hydroxylated wurtzite ZnO(0001), with 5.6 bridging OH per nm², Cl atom (in ClH2Si; bonded to Si) of the adsorbed product of the step O-H* + SiH2Cl2 → O-SiH2Cl* + HCl, coverage 0.92 per nm² / r2SCAN+rVV10 (remark: the slab has an unscreened polarization field; the product may have lower forms) / d(Cl–Si) 2.11 Å / height h above the top non-H atom of the adsorbate-free slab 1.5 Å
bare monoclinic ZrO2(-111), Cl atom (bonded to Si, and to Zr of the surface) of intact adsorbed SiMe3Cl, coverage 0.75 per nm² / r2SCAN+rVV10 (remark: at best metastable, as a reacted form is lower) / d(Cl–Si) 2.13 Å / adsorbate–surface Cl–Zr bond length 2.99 Å / height h above the top non-H atom of the adsorbate-free slab 1.5 Å
Co(0001) (clean surface), Cl atom (in Cl2Si; bonded to Si, and to Co of the surface) of reacted SiHCl3 (split into Cl2Si (on Co), H (on Co) and Cl (on Co)), adsorption density 1.19 nm⁻² / r2SCAN+rVV10 (remark: other products may be lower) / d(Cl–Si) 2.17 Å / adsorbate–surface Cl–Co bond length 2.54 Å / height h above the top non-H atom of the adsorbate-free slab 2.6 Å
α-cristobalite SiO2(101) surface with 4.9 single silanol groups per nm², Cl atom (in C3H8ClOSi; bonded to Si) of the adsorbed product of the step O-Si(nPr)Cl2* + H2O → O-Si(nPr)Cl(OH)* + HCl (earlier: Si(nPr)Cl3 binds at O-H and loses Cl as HCl), adsorption density 0.61 nm⁻² / r2SCAN+rVV10 (remark: the product may have lower forms) / d(Cl–Si) 2.06 Å / height h above the top non-H atom of the adsorbate-free slab 1.8 Å
clean MgO(100), Cl atom (bonded to Si, and to Mg of the surface; one of 2 alike) of intact adsorbed SiH2Cl2, adsorption density 0.71 nm⁻² / r2SCAN+rVV10 (remark: a bond of the surface opens) / d(Cl–Si) 2.31 Å / adsorbate–surface Cl–Mg bond length 2.49 Å / height h above the top non-H atom of the adsorbate-free slab 2.6 Å
Si-terminated bare CoSi2(111) surface (outermost trilayer Si-Co-Si), Cl atom (in CH3Cl2Si; bonded to Si) of reacted SiMeCl3 (split into CH3Cl2Si (on Co and Si) and Cl (on Co and Si)), adsorption density 0.91 nm⁻² / r2SCAN+rVV10 (remark: other products may be lower) / d(Cl–Si) 2.10 Å / height h above the top non-H atom of the adsorbate-free slab 2.8 Å
adsorbate-free Si(100) with buckled Si-Si dimers in a p(2×2) arrangement, Cl atom (bonded to Si of the surface; one of 2 alike) of reacted HfCl4 (split into Cl2Hf (on Si) and 2 × Cl (on Si)), adsorption density 0.85 nm⁻² / r2SCAN+rVV10 (remark: other products may be lower) / adsorbate–surface Cl–Si bond length 2.07 Å / height h above the top non-H atom of the adsorbate-free slab 1.6 Å
bare (010) surface of NiSi (space group Pnma, b < a and b < c), Cl atom (bonded to Si; one of 5 alike) of intact adsorbed Si2Cl6, adsorption density 0.89 nm⁻² / r2SCAN+rVV10 (remark: the thin slab distorts; the surface is metastable, as it has a lower form; at best metastable, as a reacted form is lower) / d(Cl–Si) 2.03 Å / height h above the top non-H atom of the adsorbate-free slab 5.5 Å
β-Si3N4(0001) with 6.0 Cl and 6.0 NH per nm², surface Cl atom (bonded to Si; level with the surface's top heavy atom; one of 9 alike) / r2SCAN+rVV10 / d(Cl–Si) 2.07 Å
clean α-Al2O3(0001), Cl atom (bonded to Si; one of 2 alike) of intact adsorbed SiHCl3, adsorption density 0.73 nm⁻² / r2SCAN+rVV10 (remark: at best metastable, as a reacted form is lower; a bond of the surface opens) / d(Cl–Si) 2.05 Å / height h above the top non-H atom of the adsorbate-free slab 3.2 Å
bare Ir(111), Cl atom (in Cl2Si; bonded to Si, and to Ir of the surface) of reacted SiHCl3 (split into Cl2Si (on Ir), H (on Ir) and Cl (on Ir)), coverage 0.98 per nm² / r2SCAN+rVV10 (remark: other products may be lower) / d(Cl–Si) 2.14 Å / adsorbate–surface Cl–Ir bond length 2.64 Å / height h above the top non-H atom of the adsorbate-free slab 2.7 Å
hydroxyl-covered monoclinic HfO2(-111) with OH densities of 2.3 nm⁻² (terminal) and 2.3 nm⁻² (bridging), Cl atom (in Cl5Si2; bonded to Si, and to Hf of the surface; one of 2 alike) of the adsorbed product of the step O-H* + Si2Cl6 → O-Si(SiCl3)Cl2* + HCl (SiCl3 = trichlorosilyl), adsorption density 0.76 nm⁻² / r2SCAN+rVV10 (remark: the product may have lower forms) / d(Cl–Si) 2.22 Å / adsorbate–surface Cl–Hf bond length 2.70 Å / height h above the top non-H atom of the adsorbate-free slab 0.8 Å
AlN(10-10) with one NH2 adsorbed at each top-layer Al site and one H at each top-layer N site, Cl atom (in ClH2Si; bonded to Si; accepting 3 H bonds from N) of the adsorbed product of the step N-H* + SiH2Cl2 → N-SiH2Cl* + HCl, adsorption density 1.08 nm⁻² / r2SCAN+rVV10 (remark: the product may have lower forms) / d(Cl–Si) 2.42 Å / shortest H···acceptor distance among hydrogen bonds accepted from N 2.54 Å / height h above the top non-H atom of the adsorbate-free slab 1.7 Å
bare TiN(100), Cl atom (bonded to Si, and to Ti of the surface; one of 2 alike) of intact adsorbed SiH2Cl2, coverage 0.86 per nm² / r2SCAN+rVV10 (remark: at best metastable, as a reacted form is lower) / d(Cl–Si) 2.22 Å / adsorbate–surface Cl–Ti bond length 2.64 Å / height h above the top non-H atom of the adsorbate-free slab 2.5 Å
InGaZnO4 (amorphous, bare surface), Cl atom (bonded to Si, and to Ga of the surface) of intact adsorbed SiHCl3, adsorption density 0.86 nm⁻² / r2SCAN+rVV10 (remark: one small patch, and a learned potential made the glass; partly dissociated, with a bond stretched by over 18%; at best metastable, as a reacted form is lower) / d(Cl–Si) 2.21 Å / adsorbate–surface Cl–Ga bond length 2.64 Å / height h above the top non-H atom of the adsorbate-free slab -0.6 Å